Simulation summary

With LAK + Boltzmann transport with a constant mean free path, we obtain for hexagonal Laves phase CaMg2 (r2SCAN-relaxed structure) (remark: the same calculation in r2SCAN missed its lab check) an apparent carrier density from the size of the mean Hall coefficient at 295 K of 1.72 ×10²² cm⁻³ and a Hall mobility at 295 K per nm of mean free path of 2.06 cm²/(V s).
With r²SCAN, we obtain for the Σ9 (7 7 10)/(-1 -1 14)[1-10] asymmetric tilt grain boundary in bcc W a radius of the largest interstitial hole, to the nearest nucleus of 2.26 Å.
Calculations on Ta(CH3)2(NH2)Cl2 adsorbed on the N-terminated (10-11) surface of ε-TaN with optB88-vdW//rev-vdW-DF2 (remark: the same calculation in rev-vdW-DF2 missed its lab check; some starts fell apart, so it may be short-lived) yield a formation energy (against Ta(s), CH4(g), HCl(g), NH3(g) and H2(g)) of -4.76 eV.
Calculations on the gas-phase reaction SiOF⁻ → SiF⁻ + O with ωB97M-V//ωB97X-D3(BJ) (remark: not checked against measurements) yield a dissociation energy at 0 K of 7.85 eV.